Calculated properties

Within transition-state theory on ωB97M-V//r2SCAN+rVV10, the reaction [C4H9S]* + Ru(EtCp)2 → EtCp* + [C4H9S]Ru(EtCp) (Ru(EtCp)2 = bis(ethylcyclopentadienyl)ruthenium) at a full inhibitor layer of butanethiol (bound by BuSH → C4H9S* + H*; 0.7 per nm²) on dried amorphous SiO2, with strained, exposed Si and 1.4 free OH per nm² (1.45 nm² cell, gas at 10 Pa) (remark: not checked against measurements; from a constrained structure, not a true saddle; one patch of a glass that a learned potential made; the slab has a lower form; with estimated vibrations) is found to have a base-10 logarithm of the unimolecular rate constant from the adsorbed state in s⁻¹ at 250 °C of -22.7. Within r2SCAN+rVV10, dimethylbis(methylcyclopentadienyl)hafnium adsorbed on a full inhibitor layer of bis(dimethylamino)dimethylsilane (bound by SiMe2(NMe2)2 → SiC4H12N* + C2H6N*; 1.3 per nm²), less one molecule per cell, on bare (110) face of tungsten (lateral cell area: 1.48 nm²) (remark: not checked against measurements; the inhibitors move aside, over an unknown barrier) is found to have an E$_{ads}$ of the molecule (negative = bound) of -1.94 eV. Within rev-vdW-DF2//r2SCAN+rVV10, tetrakis(dimethylamido)hafnium adsorbed on a full inhibitor layer of (dimethylamino)trimethylsilane (bound by SiMe3(NMe2) + H* → SiC3H9* + C2H7N; 2.8 per nm²), less one molecule per cell, on wurtzite CoO(0001) with 5.7 bridging OH per nm² (a model of cobalt's native oxide) (1.40 nm² cell) (remark: not checked against measurements; this method nearly closes the oxide's gap) is found to have an E$_{ads}$ of the molecule (negative = bound) of -0.20 eV. Within transition-state theory on HSE06-D3(BJ)//r2SCAN+rVV10, the reaction O-H* + SiHCl3 → O-SiHCl2* + HCl on a-Al$_2$O$_3$ (7.2 OH/nm²) (1.11 nm² surface unit cell, gas-phase pressure of 10 Pa) (remark: r2SCAN+rVV10 missed its lab check on sticking probabilities; a lower path may exist; an adduct forms first, over the path's highest saddle; includes a surface proton's move; one patch of a glass that a learned potential made; other bonds change too; the slab has a lower form) is found to have a base-10 logarithm of the unimolecular rate constant from the adsorbed state in s⁻¹ at 250 °C of 11.5. The reaction O-H* + Ru(EtCp)2 → O-Ru(EtCp)* + EtCpH (Ru(EtCp)2 = bis(ethylcyclopentadienyl)ruthenium) at a full inhibitor layer of aniline (bound by aniline + OH* → C6H6N* + H2O; 4.3 per nm²) on a-InGaZnO$_4$ (6.9 OH/nm²) (lateral cell area: 1.16 nm²) was studied in r2SCAN+rVV10 (remark: one patch of a glass that a learned potential made; the slab has a lower form), where its Bader charge on the reacting O atom in the transition state equals -1.23 e, its Bader charge on the reacting H atom in the transition state equals 0.10 e, its Bader charge on the reacting Ru atom in the transition state equals 0.80 e and its Bader charge on the reacting C atom in the transition state equals -0.01 e. HfCl4 adsorbed on a full inhibitor layer of FC6H4NH2 (bound by FC6H4NH2 + OH* → C6H5NF* + H2O; 3.3 per nm²), less one molecule per cell, on a-HfO$_2$ (6.7 OH/nm²) (1.19 nm² surface unit cell, gas-phase pressure of 10 Pa) was studied in transition-state theory on ωB97M-V//r2SCAN+rVV10 (remark: not checked against measurements; one patch of a glass that a learned potential made; with estimated vibrations), where its log10 of the equilibrium fractional coverage of the molecular (non-dissociated) precursor state at 250 °C, ignoring its reactions equals 0.0. Within transition-state theory on optB88-vdW//r2SCAN+rVV10, methoxo(methyl)bis(methylcyclopentadienyl)hafnium adsorbed on (2×1)-reconstructed Si(100) with each dimer capped by one NH$_2$ and one H (NH$_2$ groups all on the same side of the row) (1.18 nm² surface unit cell, gas-phase pressure of 10 Pa) (remark: not checked against measurements; crowded by its periodic images) is found to have a log10 of the equilibrium fractional coverage of the molecular (non-dissociated) precursor state at 250 °C, ignoring its reactions of -6.7. Within transition-state theory on rev-vdW-DF2//r2SCAN+rVV10, the reaction RuCpEt(CO)2 → C9H9O2Ru* + H* (by C-H scission, with the H going to the surface's N; RuCpEt(CO)2 = dicarbonyl(cyclopentadienyl)(ethyl)ruthenium) on clean TiN(100) surface (1.16 nm² surface unit cell, gas-phase pressure of 10 Pa) (remark: this method missed its lab check on sticking probabilities; the product can fall back, so it assumes a further step that takes 1 s; with estimated vibrations) is found to have a log10(net TOF / s⁻¹) at 150 °C, without competing reactions of -15.0, a log10(net TOF / s⁻¹) at 250 °C, without competing reactions of -15.1, a log10(net TOF / s⁻¹) at 350 °C, without competing reactions of -15.3 and a log10(net TOF / s⁻¹) at 450 °C, without competing reactions of -15.4.